DFT results

Within harmonic transition-state theory on r²SCAN+rVV10//rev-vdW-DF2, the reaction HCOOH* → HCOO* + H* on Rh(111) precovered with 6.0 Cl per nm² (1.01 nm² cell) (remark: the same calculation in rev-vdW-DF2 missed its lab check on clean surfaces' barriers; the slab's lower magnetic state isn't used) is found to have a log₁₀ of the forward rate constant kf (s⁻¹) at 200 °C of 8.3, a log₁₀ of the forward rate constant kf (s⁻¹) at 300 °C of 9.2, a log₁₀ of the forward rate constant kf (s⁻¹) at 400 °C of 9.8 and a log10 of the backward rate constant in site⁻¹ s⁻¹ at 300 °C and unit coverages of 6.5. the reaction SiClCH3* → SiCH3* + Cl* on Mo(110) was studied in harmonic transition-state theory on rev-vdW-DF2 (remark: this method missed its lab check on barriers; the saddle is mainly another motion than the bond's breaking), where its log₁₀ of the forward rate constant kf (s⁻¹) at 200 °C equals 12.6, its log₁₀ of the forward rate constant kf (s⁻¹) at 300 °C equals 12.6, its log₁₀ of the forward rate constant kf (s⁻¹) at 400 °C equals 12.6 and its log10 of the backward rate constant in site⁻¹ s⁻¹ at 300 °C and unit coverages equals -2.1. HN(CH₃)₂(a) → N(CH₃)₂(a) + H(a) on the Si-terminated (112) face of the tetragonal polymorph of MoSi₂ was studied in harmonic transition-state theory on optB88-vdW//rev-vdW-DF2 (remark: the same calculation in rev-vdW-DF2 missed its lab check on barriers), where its log₁₀ of the forward rate constant kf (s⁻¹) at 200 °C equals 4.5, its log₁₀ of the forward rate constant kf (s⁻¹) at 300 °C equals 6.0, its log₁₀ of the forward rate constant kf (s⁻¹) at 400 °C equals 7.0, its log10 of the backward rate constant in site⁻¹ s⁻¹ at 300 °C and unit coverages equals 0.2 and its base-10 logarithm of the reactive sticking coefficient at 300 °C equals -0.1. Within harmonic transition-state theory on RPBE//rev-vdW-DF2, the reaction Sc(Me-amd)* → Sc(CH3NC(CH3)NCH2)* + H* on Al/Sc-terminated Al3Sc(111) (Me-amd: N,N'-dimethylacetamidinate) is found to have a log₁₀ of the forward rate constant kf (s⁻¹) at 200 °C of 0.9, a log₁₀ of the forward rate constant kf (s⁻¹) at 300 °C of 2.8, a log₁₀ of the forward rate constant kf (s⁻¹) at 400 °C of 4.2 and a log10 of the backward rate constant in site⁻¹ s⁻¹ at 300 °C and unit coverages of 6.8. the loss of one I atom from adsorbed SiI₃CH₂CHCH₂ to the Ni/Si-terminated NiSi(111) surface, leaving SiI₂CH₂CHCH₂* and I* was studied in harmonic transition-state theory on RPBE//rev-vdW-DF2, where its log₁₀ of the forward rate constant kf (s⁻¹) at 200 °C equals 5.6, its log₁₀ of the forward rate constant kf (s⁻¹) at 300 °C equals 6.9, its log₁₀ of the forward rate constant kf (s⁻¹) at 400 °C equals 7.7, its log10 of the backward rate constant in site⁻¹ s⁻¹ at 300 °C and unit coverages equals -6.3 and its base-10 logarithm of the reactive sticking coefficient at 300 °C equals -10.0. Within harmonic transition-state theory on r²SCAN+rVV10//rev-vdW-DF2, the reaction Si2H6* → SiH3SiH2* + H* on Si-terminated Mo3Si(110) (remark: the same calculation in rev-vdW-DF2 missed its lab check on barriers; an adsorbate has partly split; the barrier may be too low, as DFT didn't follow the whole path) is found to have a log₁₀ of the forward rate constant kf (s⁻¹) at 200 °C of 10.3, a log₁₀ of the forward rate constant kf (s⁻¹) at 300 °C of 11.0, a log₁₀ of the forward rate constant kf (s⁻¹) at 400 °C of 11.5 and a log10 of the backward rate constant in site⁻¹ s⁻¹ at 300 °C and unit coverages of 7.2. the reaction CH3CHCHC* → CH2CHCHC* + H* on Si-terminated TiSi(210) (axes b < c < a) was studied in harmonic transition-state theory on optB88-vdW//rev-vdW-DF2 (remark: the same calculation in rev-vdW-DF2 missed its lab check on barriers), where its log₁₀ of the forward rate constant kf (s⁻¹) at 200 °C equals 3.1, its log₁₀ of the forward rate constant kf (s⁻¹) at 300 °C equals 4.7, its log₁₀ of the forward rate constant kf (s⁻¹) at 400 °C equals 5.9 and its log10 of the backward rate constant in site⁻¹ s⁻¹ at 300 °C and unit coverages equals 8.1. Within harmonic transition-state theory on optB88-vdW//rev-vdW-DF2, SiH₃SiH* → SiH₃* + SiH* over the Si-terminated (011) facet of IrSi (b < a < c) (remark: the same calculation in rev-vdW-DF2 missed its lab check on barriers) is found to have a log₁₀ of the forward rate constant kf (s⁻¹) at 200 °C of 4.7, a log₁₀ of the forward rate constant kf (s⁻¹) at 300 °C of 6.1, a log₁₀ of the forward rate constant kf (s⁻¹) at 400 °C of 7.0 and a log10 of the backward rate constant in site⁻¹ s⁻¹ at 300 °C and unit coverages of 0.7. Within harmonic transition-state theory on RPBE//rev-vdW-DF2, CCHNCC(a) → CCHNC(a) + C(a) on the nickel (111) surface is found to have a log₁₀ of the forward rate constant kf (s⁻¹) at 200 °C of -2.1, a log₁₀ of the forward rate constant kf (s⁻¹) at 300 °C of 0.4, a log₁₀ of the forward rate constant kf (s⁻¹) at 400 °C of 2.3 and a log10 of the backward rate constant in site⁻¹ s⁻¹ at 300 °C and unit coverages of 4.4. AlH(CH₃)₂* + IrF₆* → AlH(CH₃)₂F* + IrF₅* on IrAl(110) (Al/Ir termination) was studied in harmonic transition-state theory on r²SCAN+rVV10//rev-vdW-DF2 (remark: the same calculation in rev-vdW-DF2 missed its lab check on barriers; a bond is so stretched that an adsorbate may be little more than its pieces; the surface itself rearranges; the barrier may be far too high, as the path may not begin at the reactant's lowest pose; the saddle is mainly another motion than the bond's breaking; further bonds break past the saddle), where its log10 of the forward rate constant in site⁻¹ s⁻¹ at 200 °C and unit coverages equals 4.4, its log10 of the forward rate constant in site⁻¹ s⁻¹ at 300 °C and unit coverages equals 5.8 and its log10 of the forward rate constant in site⁻¹ s⁻¹ at 400 °C and unit coverages equals 6.8. Within harmonic transition-state theory on RPBE//rev-vdW-DF2, the reaction IrCp(CO)2* + H* → Ir(CO)2* + CpH* on Ir(111) (remark: the saddle is only one stage's, and another may be higher; a lower path, on which other bonds change too, may exist; DFT didn't follow the whole path) is found to have a log10 of the forward rate constant in site⁻¹ s⁻¹ at 200 °C and unit coverages of 1.8, a log10 of the forward rate constant in site⁻¹ s⁻¹ at 300 °C and unit coverages of 3.9, a log10 of the forward rate constant in site⁻¹ s⁻¹ at 400 °C and unit coverages of 5.3 and a log10 of the backward rate constant in site⁻¹ s⁻¹ at 300 °C and unit coverages of 2.7. the elementary step *Hf(NH₂)Cl₃ → *Hf(HCl)(NH)Cl₂ on the Hf/N-terminated (100) surface of HfN was studied in harmonic transition-state theory on optB88-vdW//rev-vdW-DF2 (remark: the same calculation in rev-vdW-DF2 missed its lab check on barriers; the program warned about an electronic state), where its log₁₀ of the forward rate constant kf (s⁻¹) at 200 °C equals -16.4, its log₁₀ of the forward rate constant kf (s⁻¹) at 300 °C equals -10.9, its log₁₀ of the forward rate constant kf (s⁻¹) at 400 °C equals -7.1 and its base-10 logarithm of the reverse reaction rate constant in s⁻¹ at 300 °C equals 12.0. the reaction cyclo[CCCCHCHCH]* → CCHCHCHCC* on Ru(10-15) was studied in harmonic transition-state theory on rev-vdW-DF2 (remark: this method missed its lab check on barriers; no saddle, as the path falls straight to the products), where its log₁₀ of the forward rate constant kf (s⁻¹) at 200 °C equals 7.7, its log₁₀ of the forward rate constant kf (s⁻¹) at 300 °C equals 8.6, its log₁₀ of the forward rate constant kf (s⁻¹) at 400 °C equals 9.2 and its base-10 logarithm of the reverse reaction rate constant in s⁻¹ at 300 °C equals -0.7. Within harmonic transition-state theory on optB88-vdW//rev-vdW-DF2, CH₂NH₂* → CH₂* + NH₂* on Al-terminated RuAl(100) (remark: the same calculation in rev-vdW-DF2 missed its lab check on barriers; a stray imaginary mode, so a lower structure may lie near) is found to have a log₁₀ of the forward rate constant kf (s⁻¹) at 200 °C of 3.1, a log₁₀ of the forward rate constant kf (s⁻¹) at 300 °C of 5.3, a log₁₀ of the forward rate constant kf (s⁻¹) at 400 °C of 6.9 and a log10 of the backward rate constant in site⁻¹ s⁻¹ at 300 °C and unit coverages of 1.9. Co(CO)₂(NO)(ads) → Co(CO)(NO)(ads) + CO(ads) on mixed-terminated (Co/Si) CoSi(100) was studied in harmonic transition-state theory on rev-vdW-DF2 (remark: this method missed its lab check on barriers), where its log₁₀ of the forward rate constant kf (s⁻¹) at 200 °C equals 11.8, its log₁₀ of the forward rate constant kf (s⁻¹) at 300 °C equals 12.0, its log₁₀ of the forward rate constant kf (s⁻¹) at 400 °C equals 12.1 and its log10 of the backward rate constant in site⁻¹ s⁻¹ at 300 °C and unit coverages equals 7.5. Within harmonic transition-state theory on rev-vdW-DF2, the conversion of Al(CH₃CH(CH₂)CH₃)2* and RhCl(CO)₂* into Al(CH₃CH(CH₂)CH₃)2Cl* and Rh(CO)₂* on aluminum/rhodium-terminated RhAl(110) (remark: this method missed its lab check on barriers) is found to have a log10 of the forward rate constant in site⁻¹ s⁻¹ at 200 °C and unit coverages of 7.9, a log10 of the forward rate constant in site⁻¹ s⁻¹ at 300 °C and unit coverages of 8.8 and a log10 of the forward rate constant in site⁻¹ s⁻¹ at 400 °C and unit coverages of 9.3. the SiCl₂F* → SiCl₂* + F* step on ruthenium/silicon-terminated CsCl-type RuSi(110) was studied in harmonic transition-state theory on rev-vdW-DF2 (remark: this method missed its lab check on barriers), where its log₁₀ of the forward rate constant kf (s⁻¹) at 200 °C equals 0.9, its log₁₀ of the forward rate constant kf (s⁻¹) at 300 °C equals 2.9, its log₁₀ of the forward rate constant kf (s⁻¹) at 400 °C equals 4.3 and its log10 of the backward rate constant in site⁻¹ s⁻¹ at 300 °C and unit coverages equals 8.6. Within harmonic transition-state theory on r²SCAN+rVV10//rev-vdW-DF2, *AlH(CH₃)₂Cl + *TiCl₃ → *Al(CH₃)₂Cl + *TiHCl₃ on Al-terminated Al₃Ti(110) (remark: the same calculation in rev-vdW-DF2 missed its lab check on barriers; may include the slab's own magnetism; further bonds break past the saddle) is found to have a log10 of the forward rate constant in site⁻¹ s⁻¹ at 200 °C and unit coverages of 5.4, a log10 of the forward rate constant in site⁻¹ s⁻¹ at 300 °C and unit coverages of 6.8 and a log10 of the forward rate constant in site⁻¹ s⁻¹ at 400 °C and unit coverages of 7.7. Within harmonic transition-state theory on RPBE//rev-vdW-DF2, Al(C₂H₅)F₂* → Al(C₂H₅)F* + F* on the Al-terminated Al₃Ta(110) surface is found to have a log₁₀ of the forward rate constant kf (s⁻¹) at 200 °C of 6.7, a log₁₀ of the forward rate constant kf (s⁻¹) at 300 °C of 7.9, a log₁₀ of the forward rate constant kf (s⁻¹) at 400 °C of 8.9 and a base-10 logarithm of the reactive sticking coefficient at 300 °C of 0.0. the reaction CH2CHCHC* → CHCHCHC* + H* on Al-terminated θ-CuAl2(001) was studied in harmonic transition-state theory on r²SCAN+rVV10//rev-vdW-DF2 (remark: the same calculation in rev-vdW-DF2 missed its lab check on barriers), where its log₁₀ of the forward rate constant kf (s⁻¹) at 200 °C equals -1.7, its log₁₀ of the forward rate constant kf (s⁻¹) at 300 °C equals 1.0, its log₁₀ of the forward rate constant kf (s⁻¹) at 400 °C equals 2.8 and its log10 of the backward rate constant in site⁻¹ s⁻¹ at 300 °C and unit coverages equals 5.2. Within harmonic transition-state theory on optB88-vdW//rev-vdW-DF2, the reaction NH₃* + O* → NH₂* + OH* on the Cu(111) surface (remark: the same calculation in rev-vdW-DF2 missed its lab check on barriers; a lower minimum lies just before the saddle) is found to have a log10 of the forward rate constant in site⁻¹ s⁻¹ at 200 °C and unit coverages of 8.4, a log10 of the forward rate constant in site⁻¹ s⁻¹ at 300 °C and unit coverages of 9.2 and a log10 of the forward rate constant in site⁻¹ s⁻¹ at 400 °C and unit coverages of 9.8. Within harmonic transition-state theory on optB88-vdW//rev-vdW-DF2, surface-mediated loss of the CH₃NC(CH₃)NCH₂ ligand, Ni(CH₃NC(CH₃)NCH₂)* → Ni* + CH₃NC(CH₃)NCH₂*, on Al/Ni-terminated NiAl(110) (remark: the same calculation in rev-vdW-DF2 missed its lab check on barriers) is found to have a log₁₀ of the forward rate constant kf (s⁻¹) at 200 °C of 7.2, a log₁₀ of the forward rate constant kf (s⁻¹) at 300 °C of 8.2, a log₁₀ of the forward rate constant kf (s⁻¹) at 400 °C of 8.9 and a log10 of the backward rate constant in site⁻¹ s⁻¹ at 300 °C and unit coverages of 9.0. Within harmonic transition-state theory on r²SCAN+rVV10//rev-vdW-DF2, the reaction cyclo[CH2CH2CH2CH2CH2]* → cyclo[CH2CH2CH2CH2CH]* + H* on N/Ti-terminated TiN(100) (remark: the same calculation in rev-vdW-DF2 missed its lab check on barriers) is found to have a log₁₀ of the forward rate constant kf (s⁻¹) at 200 °C of -1.8, a log₁₀ of the forward rate constant kf (s⁻¹) at 300 °C of 0.5, a log₁₀ of the forward rate constant kf (s⁻¹) at 400 °C of 2.1, a log10 of the backward rate constant in site⁻¹ s⁻¹ at 300 °C and unit coverages of 6.9 and a base-10 logarithm of the reactive sticking coefficient at 300 °C of -10.9. Within harmonic transition-state theory on rev-vdW-DF2, the reaction NH* + O* → OH* + N* on N-terminated ε-TaN(10-11) (remark: this method missed its lab check on barriers; a much lower path may exist) is found to have a log10 of the forward rate constant in site⁻¹ s⁻¹ at 200 °C and unit coverages of -8.4, a log10 of the forward rate constant in site⁻¹ s⁻¹ at 300 °C and unit coverages of -4.7, a log10 of the forward rate constant in site⁻¹ s⁻¹ at 400 °C and unit coverages of -2.1 and a log10 of the backward rate constant in site⁻¹ s⁻¹ at 300 °C and unit coverages of 4.6.